Simulation summary

| Crystal | Space group | Case | experimental value | Functional | Remark | Result |
|---|---|---|---|---|---|---|
| KLi2SbSe2S2 | Fmm2 | - | - | r²SCAN | - | mean electronic dielectric constant ε∞ 4.476; directionally averaged long-wavelength refractive index 2.116 |
| KTlTeSe4 | Cm | +0.8% biaxial strain in the (001) plane | - | r²SCAN | doubtful | mean electronic dielectric constant ε∞ 9.460; directionally averaged long-wavelength refractive index 3.076 |
| Cd2PbS2Te | I-4m2 | - | - | PBEsol | doubtful | mean electronic dielectric constant ε∞ 7.508; directionally averaged long-wavelength refractive index 2.740 |
| CsRbGeBr4 | I4mm | - | - | PBEsol | doubtful: two programs disagree under PBEsol | mean electronic dielectric constant ε∞ 5.335; directionally averaged long-wavelength refractive index 2.310 |
| SrCaBiSbO6 | R3 | - | - | r²SCAN | - | mean electronic dielectric constant ε∞ 4.562; directionally averaged long-wavelength refractive index 2.136; ne − no -0.093 |
| Sr₃BPO₃ | P6₃/mmc | - | - | r²SCAN+D3(BJ) | - | mean electronic dielectric constant ε∞ 4.384; directionally averaged long-wavelength refractive index 2.094; ne − no -0.085 |
| SrHOBr | P6₃mc | - | - | PBEsol+D3(BJ) | - | mean electronic dielectric constant ε∞ 3.073; directionally averaged long-wavelength refractive index 1.753; ne − no -0.011 |
| NaAuF₂ | R3̄m | - | - | r²SCAN | - | mean electronic dielectric constant ε∞ 3.853; directionally averaged long-wavelength refractive index 1.963 |
| LiHg₂BSe₄ | I4̄ | - | - | PBEsol | doubtful | mean electronic dielectric constant ε∞ 9.629; directionally averaged long-wavelength refractive index 3.103 |
| MoW2N6 | C222 | at 1.5 GPa | - | HLE16 | doubtful | mean electronic dielectric constant ε∞ 14.45; directionally averaged long-wavelength refractive index 3.801 |
| SrTiO₃ | R3̄ | - | SrTiO3 (Pm-3m): electronic permittivity 6.2 (square of refractive index); SrTiO3 (cubic, Pm-3m): refractive index 2.41 (298 K); SrTiO3 (phase not stated): size of the birefringence 0.001 (single crystal, 99% 18O-substituted, ferroelectric, approximate low-temperature maximum, zero field, rotating analyzer) | r²SCAN | - | mean electronic dielectric constant ε∞ 4.293; directionally averaged long-wavelength refractive index 2.072; ne − no -0.201 |
| Rb₂SnBrI₃ | Immm | - | - | HLE16 | doubtful | mean electronic dielectric constant ε∞ 3.965; directionally averaged long-wavelength refractive index 1.991 |
| ZnTiTeO₆ | P312 | - | - | LDA | - | mean electronic dielectric constant ε∞ 5.220; directionally averaged long-wavelength refractive index 2.285; ne − no -0.354 |
| BiSbO₄ | I4₁/a | - | - | PBEsol | - | mean electronic dielectric constant ε∞ 6.076; directionally averaged long-wavelength refractive index 2.465; ne − no -0.030 |
| SrAg₂SiSTe₃ | Cm | - | - | PBEsol | doubtful | mean electronic dielectric constant ε∞ 8.979; directionally averaged long-wavelength refractive index 2.997 |
| KBaBi | F4̄3m | - | - | r²SCAN | - | mean electronic dielectric constant ε∞ 6.058; directionally averaged long-wavelength refractive index 2.461; ne − no 0.000 |
| Ba4TeO3 | Pm-3m | - | - | PBEsol | - | mean electronic dielectric constant ε∞ 5.328; directionally averaged long-wavelength refractive index 2.308; ne − no 0.000 |
| Sn₂Ta₂O₇ | C2/m | - | - | PBEsol | - | mean electronic dielectric constant ε∞ 6.449; directionally averaged long-wavelength refractive index 2.539 |
| Li₂TlRhO₄ | P2/m | - | - | N12 | doubtful | mean electronic dielectric constant ε∞ 6.855; directionally averaged long-wavelength refractive index 2.618 |
| NaPS₂ | Cc | - | - | r²SCAN+D3(BJ) | - | mean electronic dielectric constant ε∞ 4.612; directionally averaged long-wavelength refractive index 2.148 |
| wurtzite GaP | P63mc | +0.75% biaxial strain in the (10-10) plane | unstrained GaP (F-43m): refractive index 3.31 (visible); unstrained GaP (zincblende, F-43m): electronic permittivity 9 (298 K) | PBEsol | doubtful | mean electronic dielectric constant ε∞ 10.46; directionally averaged long-wavelength refractive index 3.235 |
| K₂GaCl₅ | I4mm | - | - | r²SCAN+D3(BJ)-ATM | - | mean electronic dielectric constant ε∞ 2.539; directionally averaged long-wavelength refractive index 1.593; ne − no -0.058 |
| CaTa2O6 | C2/m | - | - | r²SCAN | - | mean electronic dielectric constant ε∞ 3.712; directionally averaged long-wavelength refractive index 1.927 |
| SrBaMgPAs | Cmc2₁ | - | - | r²SCAN | - | mean electronic dielectric constant ε∞ 7.591; directionally averaged long-wavelength refractive index 2.755 |
| CsRbPb₂STe₂ | Cm | - | - | PBEsol | doubtful | mean electronic dielectric constant ε∞ 7.029; directionally averaged long-wavelength refractive index 2.651 |
| TlLiMg3O4 | Cm | - | - | r²SCAN+D4 | - | mean electronic dielectric constant ε∞ 4.134; directionally averaged long-wavelength refractive index 2.033 |
| Ba₂AuAs | R3̄m | - | - | PBEsol | doubtful | mean electronic dielectric constant ε∞ 13.23; mean phonon thermal conductivity κph at a temperature of 300 K 1.175 W/m-K; 300 K lattice thermal conductivity (LTC) transverse to the c axis 1.233 W/m-K; c-axis κ_lat at 300 K 1.058 W/m-K; direction-averaged lattice contribution to the thermal conductivity at 300 K with every element isotopically pure 1.175 W/m-K; directionally averaged long-wavelength refractive index 3.637 |
| CsRbAu₂H₆ | I4̄m2 | - | - | PBEsol | - | mean electronic dielectric constant ε∞ 5.400; directionally averaged long-wavelength refractive index 2.324; ne − no -0.217 |
| Cs₂LaAgI₆ | P3̄m1 | - | - | PBEsol | - | mean electronic dielectric constant ε∞ 4.250; directionally averaged long-wavelength refractive index 2.062; ne − no 0.038 |
| SnPb₅O₈ | P1̄ | - | - | r²SCAN | - | mean electronic dielectric constant ε∞ 5.312; directionally averaged long-wavelength refractive index 2.305 |
| Fr2NbSeCl5 | I4mm | - | - | r²SCAN+D3(BJ)-ATM | - | mean electronic dielectric constant ε∞ 3.215; directionally averaged long-wavelength refractive index 1.793 |
| Na₂CaPbCl₆ | R3 | - | - | PBEsol+D3(BJ) | - | mean electronic dielectric constant ε∞ 3.110; directionally averaged long-wavelength refractive index 1.764; ne − no -0.006 |